First-principles data

| formula | space group | method | result |
|---|---|---|---|
| NaCaAlH6 | F-43m | r2SCAN meta-GGA | ΔEf -0.35 eV/atom |
| NaAgS | Cmme | DFT (PBEsol) | polycrystalline transverse sound velocity 1.347 km/s; θD from elastic constants 158.1 K |